At the r²SCAN level, Sc2B [Fd-3m] shows a computed band-gap energy of 0.0 eV.
At the EAM (force field) level, orthorhombic intermetallic Fe2CoPdNi4 [Pmma] (2 + 2 superlattice) shows a compression modulus of 151 GPa.
At the HISS level, orthorhombic intermetallic Sc6Ru4FeCo [Pmmm] (1 + 1 superlattice) shows a net magnetic moment μ of 0.2 μ_B/atom.
According to MS-PBEl, cubic zirconium sulfide (ZrS2) [Fm-3m] has a volume per atom of 21 A^3/atom.